Task: estimate the r²SCAN+rVV10 result for La3AgSnSe7 in P63.
Answer: electron DOS mass mde 1.5 m_e, effective density of states in the conduction band at 300 K 4.4e+19 per cm³, energy offset of the second conduction band from the first 0.34 eV, valence-band hole effective mass 0.91 m_e, valence band DOS mass 1.2 m_e and NV (300 K) 3.4e+19 per cm³

Q: What does HSE give for Bi3ScS6 in P21/m?
A: The calculated band gap is 1.53 eV.